Calculated properties

formula & case & theory & remark & result \\
\hline
(100) surface of body-centered cubic tungsten with 8.1 fluorine atoms per square nanometer randomly deposited and then annealed & average of 2 samples, 161 Å² surface supercell & PBEsol + SOC + Boltzmann transport & the same calculation in r2SCAN missed its lab check; the bare face reconstructs in this cell & diffuseness 1 - p of electron scattering (share of drift momentum lost, 0 if specular) 0.676; added resistivity times thickness per surface of a thick film 13.66 μΩ cm nm \\
fcc Ir(100) with 7.6 nm⁻² of N, randomly deposited and then annealed & average of 2 samples, 118 Å² surface supercell & PBEsol + SOC + Boltzmann transport & the same calculation in r2SCAN missed its lab check & diffuseness 1 - p of electron scattering (share of drift momentum lost, 0 if specular) 0.863; added resistivity times thickness per surface of a thick film 6.63 μΩ cm nm \\
hcp Ru(10-11) with one adsorbed C atom per cell & cut with its top layer 0.34 Å above the next, 105 Å² surface cell & LAK + Boltzmann transport & the same calculation in r2SCAN missed its lab check & diffuseness 1 - p of electron scattering (share of drift momentum lost, 0 if specular) 0.642; added resistivity times thickness per surface of a thick film (averaged over current directions) 5.77 μΩ cm nm; added resistivity times thickness per surface of a thick film (current along [1-210]) 5.42 μΩ cm nm; added resistivity times thickness per surface of a thick film (current along [10-1-2]) 6.12 μΩ cm nm; diffuse-scattering cross-section per defect 12.3 Å²; rise in resistivity times thickness over the clean surface's, scaled to one defect per nm² 1.10 μΩ cm nm \\
fcc Cu(100) with 10.8 nm⁻² of O, randomly deposited and then annealed & average of 2 samples, 102 Å² surface supercell & r²SCAN + Boltzmann transport & this method missed its lab check; some of the deposited atoms didn't stay & diffuseness 1 - p of electron scattering (share of drift momentum lost, 0 if specular) 0.504; added resistivity times thickness per surface of a thick film 5.76 μΩ cm nm \\
CsCl-type NiAl(110) with 7.5 H atoms/nm², randomly deposited and annealed & average of 2 samples, 93 Å² surface supercell & PBEsol + Boltzmann transport & the same calculation in r2SCAN missed its lab check on pure metals; the samples are probably one ordered structure & diffuseness 1 - p of electron scattering (share of drift momentum lost, 0 if specular) 0.751; added resistivity times thickness per surface of a thick film (averaged over current directions) 10.34 μΩ cm nm; added resistivity times thickness per surface of a thick film (current along [001]) 7.85 μΩ cm nm; added resistivity times thickness per surface of a thick film (current along [1-10]) 12.84 μΩ cm nm \\
bcc Mo(100) with an ordered adlayer of one H atom per primitive surface cell & primitive surface unit cell & r²SCAN + Boltzmann transport & this method missed its lab check; the bare face reconstructs in a wider cell; the layer's order was imposed; the layer has no moiré or disorder to scatter from & diffuseness 1 - p of electron scattering (share of drift momentum lost, 0 if specular) 0.813; added resistivity times thickness per surface of a thick film 10.40 μΩ cm nm \\
one fluorine atom per cell adsorbed on CsCl-type IrAl(110) & A = 101 Å² per surface cell & r²SCAN + Boltzmann transport & this method missed its lab check on pure metals; a wider cell would probably scatter more & diffuseness 1 - p of electron scattering (share of drift momentum lost, 0 if specular) 0.260; added resistivity times thickness per surface of a thick film (averaged over current directions) 11.31 μΩ cm nm; added resistivity times thickness per surface of a thick film (current along [001]) 2.28 μΩ cm nm; added resistivity times thickness per surface of a thick film (current along [1-10]) 20.06 μΩ cm nm; diffuse-scattering cross-section per defect 1.2 Å²; rise in resistivity times thickness over the clean surface's, scaled to one defect per nm² 0.53 μΩ cm nm \\